Calculations on the (001) face of tetragonal VZn [P4/nmm] with r2SCAN yield a work function φ of 4.4 eV.
With PBE, we obtain for BaSrEr2Se4S [Cmcm] a crystallographic density Dx of 5.80 g cm⁻³.
Calculations on LaAsTe [Pnma] with r2SCAN yield an enthalpy of formation of -1.5 eV/atom.
With r²SCAN+rVV10, we obtain for tetragonal MnNbO4 [I4_1md] a crystallographic density Dx of 5.31 g cm⁻³, an energy relative to competing phases of -1 meV/atom and a cohesive energy (E_coh) of 6.20 eV/atom. Experiment gives MnNbO4 (rutile, P42/mnm) a density of 5.02 g/cm³ (293 K, pycnometry).